When HfSnSe$_{3}$ [R-3, rhombohedral] is calculated with rev-vdW-DF2, the density is 6.44 g/cm³ and the energy above competing phases is 98 meV/atom.

When Mn4Ir3Al4 [I4mm] is calculated with r2SCAN, the density is 9.30 g/cm³, the cohesive energy is 5.01 eV/atom and the states at Fermi level is 0.415 per eV per atom.

We ran r²SCAN+U+rVV10 on Ni$_{2}$Al$_{2}$O$_{5}$ [Pmma, orthorhombic] and found that its magnetic moment is 0.0 μB/atom.

We ran r²SCAN+rVV10 on NiTiTe4 [P2/c] and found that its formation energy is -0.5 eV/atom.

When BaZnO [Cmcm, orthorhombic] is calculated with r2SCAN, the magnetic moment is 0.0 μB/atom.

We ran r2SCAN on ScW$_{2}$Re$_{2}$C$_{4}$ [P6$_{3}$mc, hexagonal] and found that its magnetic moment is 0.0 μB/atom.

We ran PBEsol on TiVAl$_{4}$ [I4$_{1}$md, tetragonal] and found that its volume is 15 Å³/atom.

We ran r²SCAN+U+rVV10 on CoInF7 [P21] and found that its density is 4.84 g/cm³ and its energy above competing phases is 30 meV/atom.

When Ca$_{3}$N$_{2}$ [P-4c2, tetragonal] is calculated with r2SCAN, the volume is 17 Å³/atom.

We ran r2SCAN on Li4OF2 [R-3m] and found that its shear modulus is 44 GPa and its Young's modulus is 108 GPa.

We ran r2SCAN on KSr$_{9}$Ti$_{6}$V$_{4}$N$_{20}$ [P1, triclinic] and found that its shear modulus is 52 GPa and its Young's modulus is 137 GPa.

We ran r²SCAN+rVV10 on LaBiZnO4 [P212121] and found that its formation energy is -2.2 eV/atom.